Formula	Space group	Functional	Bandwidth of hyperbolic dispersion [eV]	Average interband dielectric loss factor ε″ over the 800–2500 nm band
rhombohedral Mg4RhPt2	R-3m	DFT (r2SCAN)	0.00	47
tetragonal Hf4NiPt	I422	DFT (r2SCAN)	0.00	63